Computed values

[GGA-PBEsol] InGaAsBi(11-20) [No. 160], 6.6 Å film: CBM depth below vacuum = 4.4 eV
[revPBE] ordered AlP0.5As0.25Sb0.25(11-20) [No. 160], 6.1 Å film: CBM depth below vacuum = 4.8 eV
[GGA-PBE] Y2O3(010) [No. 60], 11.6 Å film: CBM depth below vacuum = 2.5 eV [measured: Y2O3 (Ia-3): electron affinity 1.84 eV]
[PBEsol+D3] SnHgSeTe [No. 160], nanosheet, 1 layer (remark: doubtful): CBM depth below vacuum = 4.6 eV
[HSE06@PBE] rock-salt BaTe(110), 7.5 Å film: CBM depth below vacuum = 2.4 eV [measured: BaTe (cubic, Fm-3m): electron affinity 1.43 eV (298 K)]
[PBE+D3] vacancy-ordered double perovskite Cs2SnI6(111), 13.9 Å film: CBM depth below vacuum = 5.3 eV
[DFT-LDA] TaVO5(010) [No. 11], 5.6 Å film: CBM depth below vacuum = 5.2 eV
[GGA-PBE] GeSiO4 [Cmmm], (010) surface, 15.3 Å film: CBM depth below vacuum = 5.9 eV
[rSCAN] rutile TiO2 [P42/mnm], (100) surface, 9.2 Å film: CBM depth below vacuum = 5.4 eV [measured: TiO2 (rutile, P42/mnm): electron affinity 3.9 eV (approximate)]
[r²SCAN+rVV10] GeBi2Te4 [R-3m], sheet, 2 layers: CBM depth below vacuum = 4.2 eV
[GGA-PBE] GeSiCSn [P3m1], (11-20) surface, 3.7 Å film: CBM depth below vacuum = 4.0 eV
[GGA-PBE] TiS(11-20) [No. 187], 6.5 Å film: CBM depth below vacuum = 3.8 eV
[DFT-LDA] ordered Cd0.5Mg0.5S0.5Se0.5(11-20) [No. 160], 6.2 Å film: CBM depth below vacuum = 3.9 eV
[r2SCAN meta-GGA] beta-Si3N4 [P63/m], (0001) surface, 5.8 Å film: CBM depth below vacuum = 3.6 eV [measured: Si3N4 (amorphous): electron affinity 2 eV]
[PBEsol+D3(BJ)] ordered In0.5Ga0.5As, slab cut parallel to the (100) plane, about 12 Å thick ({11-20} on the underlying hexagonal axes), with Sb for the outermost As: CBM depth below vacuum = 4.0 eV
[r2SCAN meta-GGA] MgGeAs2 [I-42d], (110) surface, 6.3 Å film: CBM depth below vacuum = 4.7 eV